According to MACE-MPA-0+D3(BJ) (machine-learned potential), lanthanum oxide iodide (No. 129) has a formation energy from the elements of -3.13 eV atom⁻¹.
According to MACE-MPA-0 (machine-learned potential), BaGa2O6Zr (No. 155) has a formation energy from the elements of -2.40 eV atom⁻¹.
At the PBE+D3(BJ) level, GaIn2S4 (No. 156) shows a formation energy from the elements of -0.60 eV atom⁻¹.
According to PBEsol, BaCdO4V (No. 107) (remark: doubtful: it includes the strain energy of another functional's geometry) has a formation energy from the elements of -2.09 eV atom⁻¹.
According to r2SCAN, HfSnS4 (Cm) has a formation energy from the elements of -0.95 eV atom⁻¹.
At the MACE-MPA-0 (machine-learned potential) level, S5Ta2 (No. 139) shows a formation energy from the elements of -0.51 eV atom⁻¹.
According to PBE, LaRhSi3 (No. 107) has a formation energy from the elements of -0.84 eV atom⁻¹.
According to PBEsol, AuCoMn2Sb2 (No. 160) (remark: doubtful: it includes the strain energy of another functional's geometry) has a formation energy from the elements of 0.00 eV atom⁻¹.
According to PET-MAD-S 1.6 (machine-learned potential), Ti2SiGe (Pmma) (remark: doubtful: it relaxed to a cell whose proportions differ from the given one's by over 8%) has a formation energy from the elements of -0.42 eV atom⁻¹.
Experiment gives ZrO2 (P21/c) a formation enthalpy of -258.2 kcal/mol (baddeleyite). At the SCAN level, baddeleyite (zirconium oxide) (remark: doubtful: it includes the strain energy of another functional's geometry) shows a formation energy from the elements of -3.85 eV atom⁻¹.
At the PET-OMat-S (machine-learned potential) level, Cd3SeTe2 (No. 44) shows a formation energy from the elements of -0.51 eV atom⁻¹.
At the PBE level, MnNa6O4 (No. 186) (remark: doubtful: it includes the strain energy of another functional's geometry) shows a formation energy from the elements of -1.28 eV atom⁻¹.
According to PBE, InGaP2 (Pmc21) has a formation energy from the elements of -0.30 eV atom⁻¹.
According to r²SCAN+D3(BJ), MgZn3O4 (Cm) (remark: doubtful: it includes the strain energy of another functional's geometry) has a formation energy from the elements of -2.00 eV atom⁻¹.
According to MACE-MPA-0 (machine-learned potential), As2Cl2CrZn3 (No. 35) has a formation energy from the elements of -0.38 eV atom⁻¹.
At the LDA level, In2S2SnTe2 (No. 119) (remark: doubtful: it includes the strain energy of another functional's geometry) shows a formation energy from the elements of -0.29 eV atom⁻¹.
According to PET-MAD-S 1.6 (machine-learned potential), ordered GeS0.5Se0.5 (No. 166) has a formation energy from the elements of -0.15 eV atom⁻¹.
According to PBE, AlBa4Sn3 (No. 25) has a formation energy from the elements of -0.59 eV atom⁻¹.
According to PBE, Hf3SnO8 (P4/mmm) has a formation energy from the elements of -2.86 eV atom⁻¹.
Measurements on Ge3N4 (phase not stated) find a formation enthalpy of -65.3 kJ/mol (298 K). According to PET-OMAD-S (machine-learned potential), α-germanium(IV) nitride has a formation energy from the elements of -0.20 eV atom⁻¹.
According to PET-MAD-S 1.6 (machine-learned potential), In4GaSb5 (R3m) has a formation energy from the elements of -0.23 eV atom⁻¹.
At the PET-OMAD-S+D3(BJ) (machine-learned potential) level, In3GaSe4 (P3m1) shows a formation energy from the elements of -0.43 eV atom⁻¹.
At the r2SCAN level, Mg3Zn2S3Se2 (Cm) shows a formation energy from the elements of -1.30 eV atom⁻¹.
At the r2SCAN level, GeSb2Se4 (No. 160) (remark: doubtful: it includes the strain energy of another functional's geometry) shows a formation energy from the elements of -0.22 eV atom⁻¹.
According to PET-OMat-S (machine-learned potential), IrPd3 (No. 15) has a formation energy from the elements of 0.07 eV atom⁻¹.
According to PBE+D4, ordered Hg0.75Zn0.25 (No. 221) has a formation energy from the elements of 0.10 eV atom⁻¹.
At the LDA level, F4SnSr (No. 129) (remark: doubtful: it includes the strain energy of another functional's geometry) shows a formation energy from the elements of -3.27 eV atom⁻¹.
At the LDA level, AuGaF4 (Cmmm) (remark: doubtful: it includes the strain energy of another functional's geometry) shows a formation energy from the elements of -1.85 eV atom⁻¹.
According to PW91, ordered Cd0.4Mg0.6S0.8Te0.2 (No. 160) has a formation energy from the elements of -1.07 eV atom⁻¹.
According to PBE, Ni3P8Zr4 (No. 115) has a formation energy from the elements of -0.99 eV atom⁻¹.
At the revPBE level, aluminium niobate (No. 88) (remark: doubtful: it includes the strain energy of another functional's geometry) shows a formation energy from the elements of -2.56 eV atom⁻¹.
According to PBEsol, ordered Ba0.5Sr0.5HfO3 (No. 123) has a formation energy from the elements of -3.50 eV atom⁻¹.